According to r2SCAN meta-GGA, the (110) face of CoAg3Cu2 (C2/m) (10.3 Å thick) has a magnetization M of 0.3 μB/atom.
At the r2SCAN+rVV10 level, the (100) face of WMo2Co2 (I4mm) (10.8 Å thick) shows a magnetization M of 0.5 μB/atom.
According to BEEF-vdW, Mn2RhAuSb2 (P-4m2) has a magnetization M of 1.4 μB/atom.
At the SCAN level, a 2D form of Ca2MnBr6 (C2/m) (1-layer) shows a magnetization M of 0.6 μB/atom.
At the HSE06 hybrid DFT level, the (001) face of MnGaGe (I4/mmm) (23.0 Å thick) shows a magnetization M of 1.1 μB/atom.
At the HISS level, the (110) face of Ta5Mn4Fe (P4/mmm) (4.3 Å thick) (remark: doubtful) shows a magnetization M of 0.9 μB/atom.
According to DFT (PBEsol), Tl2MnSnBr6 (R-3) has a magnetization M of 0.5 μB/atom.
At the r2SCAN meta-GGA level, the (100) face of LuFe4Ge2 (P4_2/mnm) (10.5 Å thick) shows a magnetization M of 1.2 μB/atom.
At the PBEsol+SOC level, NpSb (Fm-3m) shows a magnetization M of 1.7 μB/atom.
At the HSE06 hybrid DFT level, Mn2Ni4Zn3 (C2/m) shows a magnetization M of 1.1 μB/atom.
According to DFT (PBEsol), UAs2 (P4/nmm) has a magnetization M of 0.4 μB/atom.
According to DFT (PBEsol), the (100) face of YFeB (P4/nmm) (7.0 Å thick) has a magnetization M of 0.1 μB/atom.